DFT results

We ran PBEsol on Nb5Pd2 (space group I4/mmm) and found that its volume is 17 Å³ per atom.